{"formula": "cubic In2La6O", "sg": "No. 225", "xc": "r2SCAN", "density of states within about 0.4 eV of the Fermi energy [states/eV per atom]": 0.994}